{"compound": "ZrCp(NMe2)3 adsorbed on bare rutile SnO2(110)", "system": "undissociated, 0.78 molecules/nm²", "method": "r2SCAN+rVV10", "remark": "partly dissociated, with a bond stretched by over 18%", "nonlocal vdW term of the adsorption energy [eV]": -1.37}
{"compound": "ZrCp(NMe2)3 adsorbed on fluorinated anatase TiO2(101), with 5.2 terminal F and 5.2 bridging F per nm²", "system": "coverage 0.86 per nm², intact", "method": "r2SCAN+rVV10", "remark": "the gap nearly closes, so it's sensitive to the cell and method", "nonlocal vdW term of the adsorption energy [eV]": -0.73}
{"compound": "Sn(NMe2)4 adsorbed on bare TiN(111), ending in Ti", "system": "coverage 1.08 per nm², reacted: split into SnC6H16N3 (on Ti), C2H6N (on Ti) and 2 × H (on Ti), 1 Sn-N and 2 C-H bonds opened", "method": "r2SCAN+rVV10", "remark": "the slab's magnetism is unchecked; the slab's magnetism is probably much exaggerated", "nonlocal vdW term of the adsorption energy [eV]": -1.32}
{"compound": "H2 precursor or reactant on an unpassivated β-Si3N4(0001) surface", "system": "coverage 0.67 per nm², reacted: split into H (on N) and H (on Si), 1 H-H bond opened", "method": "r2SCAN+rVV10", "remark": "the surface is metastable, as it has a lower form", "nonlocal vdW term of the adsorption energy [eV]": -0.05}